crystal & symmetry & system & functional & remark & result \\
\hline
AgLuTe2 & P-421m, #113 & - & AM05 & - & calculated band gap 0.77 eV \\
AgPt4 & C2/m, #12 & (0 0 1) surface plane, 12.0 Å film & r²SCAN+rVV10 & - & work function 5.81 eV \\
InCaSrN & Cmcm, #63 & (1 1 0) surface plane, 10.6 Å film & DFT (PBEsol) & - & calculated band gap 0.00 eV \\
rhombohedral AlBiO3 & - & Ni_Bi center, 1 in 8 & DFT (r2SCAN) & - & lattice constant a 5.333 Å; lattice constant c 13.25 Å; mean distance from the doped site to its 6 nearest neighbours 2.200 Å; change in volume per atom -2.271 % \\
TiSe2 & C2/m, #12 & Ta_Ti center, 1 in 12 & rVV10 & - & density of states within about 0.4 eV of the Fermi level 0.421 states/eV per atom \\
Mo3W2Ta3 & Immm, #71 & - & BLYP & - & density of states within about 0.2 eV of the Fermi level 0.448 states/eV per atom \\
W6Ag & R-3 & - & DFT (r2SCAN) & - & lattice constant a 11.98 Å; lattice constant c 2.708 Å; density 17.93 g/cm³; mean distance to the nearest neighbour 2.708 Å; shortest distance between two atoms 2.708 Å \\
Ag8Y3 & - & (001)-cut slab, about 11 Å thick ({210} on the underlying cubic axes) & DFT (PBEsol) & - & work function 4.07 eV \\
TiWB2 & Amm2 & - & DFT (PBEsol) & - & density of states within about 0.4 eV of the Fermi level 0.223 states/eV per atom \\
WC-type ZrSe & - & - & PET-OMAD-S (machine-learned potential) & - & shear modulus (Hill average) 77.76 GPa; Young's modulus (Hill average) 191.9 GPa; elastic constant C11 182.1 GPa; elastic constant C12 64.89 GPa; elastic constant C13 91.48 GPa; elastic constant C33 240.9 GPa \\
TiHf2S4Se2 & C2/m, #12 & two-dimensional structure, 1 layer & HSE06+D3 & - & mean distance to the nearest neighbour 2.502 Å; height between the outermost atoms 3.122 Å; lattice constant a 3.594 Å; lattice constant b 18.66 Å \\
Ru2W2NbTa3 & Pmm2, #25 & neutral W_Ta center (site 1 of 3), 32-atom cell & DFT (r2SCAN) & - & density of states within about 0.4 eV of the Fermi level 0.523 states/eV per atom \\
In5IrZr & P4/mmm, #123 & neutral V_In center (11-fold site), 28-atom cell, from the pure elements & hybrid DFT (HSE06) & doubtful: it includes the strain energy of another functional's geometry & defect formation energy 0.81 eV \\
CdZn7Se2Te6 & Pmm2 & neutral Te vacancy (site 3 of 4), 32-atom cell & hybrid DFT (HSE06) & - & calculated widest gap near the Fermi level 1.370 eV; calculated gap between filled and empty levels 1.370 eV \\
Mg2Zn2S3Se & R3m & Cd substituting for Zn (next to 4 S), 1 in 8 & r²SCAN+D4 & - & substitution energy 0.30 eV \\
SnAl3Ga2Ba5 & P-6m2, #187 & - & v2-sregTM & doubtful & density of states within about 0.4 eV of the Fermi level 0.410 states/eV per atom \\